Cs3Ag3Bi2 in R-3m, gap: HSE06, wavelength: 589, thickness: 500 by PBE with spin-orbit coupling, by independent particles and with the shift to HSE06's gap, at long wavelengths → index of refraction n(λ → ∞) at the independent-particle level with spin-orbit effects 3.00, independent-particle birefringence in the long-wavelength limit including SOC 0.112
LaLuS₃ in Cmcm, gap: HSE06, wavelength: 589, thickness: 500 by PBE with spin-orbit coupling, by independent particles and with the shift to HSE06's gap, at long wavelengths → index of refraction n(λ → ∞) at the independent-particle level with spin-orbit effects 2.63, independent-particle birefringence in the long-wavelength limit including SOC 0.068
PtS2 in P21/c, gap: HSE06, wavelength: 1550, thickness: 500 by PBE with spin-orbit coupling, by independent particles and with the shift to HSE06's gap, at long wavelengths → index of refraction n(λ → ∞) at the independent-particle level with spin-orbit effects 3.08, independent-particle birefringence in the long-wavelength limit including SOC 0.870